When Si in place of one Mo atom 3.1 Å below the Si-terminated tetragonal MoSi2(112) surface is calculated with rev-vdW-DF2, the vertical offset of Si above the highest atoms of the clean substrate is -3.51 Å, the Si displacement from the ideal lattice site is 0.45 Å, the Si-to-nearest-Si distance is 2.37 Å, the distance between Si and the closest Mo atom is 2.82 Å, the Bader charge of the silicon atom is -0.20 e and the max. host atom displacement is 0.67 Å.
When atomic Si on the Al/Sc-terminated Al3Sc(111) surface (1.1 Si atoms/nm², most stable site) is calculated with rev-vdW-DF2, the vertical offset of Si above the highest atoms of the clean substrate is 1.06 Å, the distance between Si and the closest Al atom is 2.45 Å and the Bader charge of the silicon atom is -1.58 e.